First-principles data

We ran r2SCAN with HSE06 band edges on a N-site vacancy (VN) in AlGaN2 (No. 156) (Wyckoff position 1b at (1/3, 2/3, 0.87)) and found that its zero phonon line (hole capture at charge 0) is 3.54 eV, its relaxation energy (hole capture at charge 0) is 0.76 eV, its mean phonon energy (hole capture at charge 0) is 52 meV, its lower bound on the Huang Rhys factor (hole capture at charge 0) is 14.6, its classical barrier to nonradiative capture (hole capture at charge 0) is 2.52 eV and its emission peak if radiative (hole capture at charge 0) is 2.78 eV.